Simulation summary

## first transition state in the aqueous cleavage of the B-N bond of B(NH2)2-NHB(NH2)2 (a cluster model of boron nitride) by HF2⁻, 3 further explicit waters, etchant at 1 mol/L, associative path; at this point: B-F forms
B3LYP-D4/C-PCM results
internuclear distance of the scissile B–N bond to the leaving group: 1.438 Å
absolute value of the imaginary frequency: 217 cm⁻¹
incipient B–F bond length: 2.065 Å
angle between the forming bond and the leaving-group bond: 103 °

## freestanding (111)-oriented HfO2 thin film 6 cation layers thick, cut from the ferroelectric orthorhombic Pca2_1 phase, polar axis c, with 1 × (OH⁻ added on the positive face and H⁺ added on the negative face), doped with 2 N for O and 1 O vacancy per 45 Å² cell, dopants in the outermost cation layer at the polarization's positive face
r²SCAN+rVV10 results
remark: not checked against measurements; includes a lasting rearrangement of the host
average number of cation neighbors of N: 3
average N–ligand distance in the first coordination shell: 2.110 Å
mean net atomic charge of N from Bader analysis: -1.72 e
mean number of cations bound to NH: 3
mean bond length of NH: 2.30 Å
mean Bader charge of NH: -1.26 e

## amorphous AlF3, reaction Al(TMEDA)* + 3 F* → Al vacancy + AlF3(TMEDA)(g) (TMEDA = tetramethylethylenediamine) at a top Al atom (originally bonded to 5 F), 1.39 nm² supercell
HSE06-D3(BJ)//r²SCAN+rVV10 results
remark: not checked against measurements; a state may be metastable; one site of one small amorphous model
ΔE_des of the etch product: 3.78 eV

## bare RuO2(110), etch step *OH + *OH → *O + H2O(g) (H2O forming from OH and a neighbouring OH; once the site has reacted with 2 HCl), 1.18 nm² cell
r²SCAN+rVV10 results
remark: r2SCAN+rVV10's magnetism here may be an artefact
atomic charge of the reacting H atom at the transition state from Bader analysis: 0.62 e

## wet-etch step in which aqueous F⁻ breaks the W-O bond of the WO3 cluster model WO2(OH)-OWO2OH, no further explicit solvent waters, etchant at 1 M, metal binds the new group first
ωB97M-V/SMD//B3LYP-D4 results
remark: this method missed its lab check; the metal has fewer neighbors than in many solids, so may react far more easily than its film; the metal may hold too few waters; with so few waters the barrier may be far off; ωB97M-V's barriers on metals are below measured ones; forms with a further bridge, which can be much lower, were left out
Gibbs free energy barrier at 25 °C (largest rise from the reactants or any preceding minimum): 30.9 kJ mol⁻¹
log10 of the pseudo-first-order Eyring rate constant per bond in s⁻¹ at 25 °C and 1 mol/L etchant: 7.4

## cubic CdMg3Te4 (P-43m), silicon substitutional on magnesium (Si_{Mg}), atomically ordered alloy
r²SCAN+rVV10 results
r_min(Si–Te), charge state q = -1: 2.76 Å
off-center distance of the Si dopant, charge state -1: 1.43 Å

## indium gallium oxide (amorphous, 1 In per 1 Ga), O atom (bonded to 2 In and 1 Ga; 3.07 Å from the defect) at interstitial H (charge -1; as a hydroxyl; nearest metals In at 2.4 Å, Ga at 2.4 Å, Ga at 2.5 Å, Ga at 2.8 Å and Ga at 3.1 Å)
r2SCAN results
remark: not checked against measurements; a learned potential made the glass; it may ionize in a larger cell; metals trap two of the electrons, and in HSE06 such forms are almost never as stable as charge +1; without the cell's charged background, about 0.2 eV higher per unit of positive charge; with the core hole its sign may differ
ΔEB(O 1s, initial state) with respect to the pristine-film O average: 0.22 eV
initial-state ΔBE(O 1s) vs. the same atom without the defect: 0.40 eV

## amorphous In-Ga-Zn oxide (In:Ga:Zn = 3:2:1), O atom (neighbours Ga at 1.82 Å (which has 4 O), Zn at 1.97 Å (5 O), In at 2.13 Å (6 O)), defect-free, quenched sample 2, 1 eV broadening, energy scale calibrated to ZnO's measured peak
LAK with a full core hole on r²SCAN geometries results
remark: not checked against measurements; a learned potential made the glass
oxygen K-edge photoabsorption cross section at peak 1 of 2: 0.96 Mb
O K-edge absorption cross section at the 2nd of 2 peaks: 1.04 Mb

## gas-phase reaction MoCl4(NCMe)2 + H2 → MoHCl3(NCMe)2 + HCl, NCMe: acetonitrile
transition-state theory on PBE0-D3(BJ) results
remark: not checked against measurements; oxidative addition wasn't searched
common logarithm of the pseudo-unimolecular rate constant in s⁻¹ at 200 °C with the co-reactant at 100 Pa: -9.5
common logarithm of the pseudo-unimolecular rate constant in s⁻¹ at 300 °C with the co-reactant at 100 Pa: -7.0
common logarithm of the pseudo-unimolecular rate constant in s⁻¹ at 400 °C with the co-reactant at 100 Pa: -5.3

## GaN(000-1):H, neutral Ge atom on Ga's site, H on 3 of every 4 surface atoms, 1.05 nm² slab cell
r²SCAN+rVV10 results
remark: this method missed its lab check; its electronic state is in doubt; the polar slab has an unscreened field
segregation energy from the sixth atomic layer to the second atomic layer, negative if favourable: -0.04 eV

## polar orthorhombic (Pca21) ZrO2 with Se on 1.56% of the anion sites, Pbcm-mediated uniform switching, O displaced through the metal planes, Zr32O63Se supercell, no external stress
r²SCAN+rVV10 results
remark: not checked against measurements
polarisation switching barrier: 109.0 meV per formula unit
energy offset of the reversed-polarization state from the starting state, without dopant migration: 0.1 meV per formula unit
half of the polarisation reversal 2P_s along the c-axis: 62.9 μC cm⁻²

## adsorbate-free MgO(100), ordered monolayer of the amine C18H39N (R-NH2 → RNH2*, R = octadecyl)
r²SCAN+rVV10 on rev-vdW-DF2 geometries results
remark: not checked against measurements; a small difference, which magnifies errors
reaction energy ΔEr per molecule inserted into the monolayer (from 3.25 to 3.79 molecules/nm², negative if downhill): -2.4 eV
reaction energy ΔEr per molecule inserted into the monolayer (from 3.79 to 4.55 molecules/nm², negative if downhill): -2.3 eV